## ordered Hf$_{0.5}$Zr$_{0.5}$O$_2$ (Pc), La–Sc defect pair ($\mathrm{La_{Zr}}$–$\mathrm{Sc_{Hf}}$), polar orthorhombic phase, Hf and Zr in alternate (001) planes, charge -1, spin 1/2, about C1 symmetry, nucleus: Hf with 7 O at 2.03 to 2.26 Å, 3.98 Å from the atom with the most spin
r²SCAN on HSE06 geometries results
remark: this charge is never the stable one; the isotropic part lacks core polarization
Hf-177 isotropic HFCC: 12.1 MHz
¹⁷⁷Hf anisotropic hyperfine parameter b (A∥ = a + 2b): 4.25 MHz

## monoclinic hafnia, Sr–vacancy defect pair ($\mathrm{Sr_{Hf}}$–$\mathrm{V_{O}}$), charge +1, spin 1/2, on the O site with 3 Hf at a mean 2.08 Å, about C1 symmetry, nucleus: Hf with 7 O at 2.05 to 2.19 Å, 2.06 Å from the atom with the most spin
DD-PBE0 on HSE06 geometries results
remark: this charge is never the stable one; the isotropic part lacks core polarization
Hf-177 isotropic HFCC: -24.8 MHz
¹⁷⁷Hf anisotropic hyperfine parameter b (A∥ = a + 2b): 0.70 MHz

## HfSiO4 (I41/amd), B on Si's site next to P on Si's site, charge +1, spin 1/2, about Cs symmetry, nucleus: Hf with 8 O at 2.07 to 2.34 Å, 3.91 Å from the atom with the most spin
PBEsol on HSE06 geometries results
remark: the isotropic part lacks core polarization
Hf-177 isotropic HFCC: -3.95 MHz
¹⁷⁷Hf anisotropic hyperfine parameter b (A∥ = a + 2b): 0.19 MHz

## α-quartz silica (P3$_2$21), Hf–Hf defect pair ($\mathrm{Hf_{Si}}$–$\mathrm{Hf_{Si}}$), charge -1, spin 1/2, about C1 symmetry, nucleus: Hf with 4 O at 1.95 to 1.98 Å, part of the defect and with the most spin
PBEsol on HSE06 geometries results
remark: hardly checked against measurements for such a metal; the orbital term is left out, and may be large; the isotropic part lacks core polarization
Hf-177 isotropic HFCC: 373 MHz
¹⁷⁷Hf anisotropic hyperfine parameter b (A∥ = a + 2b): 12.5 MHz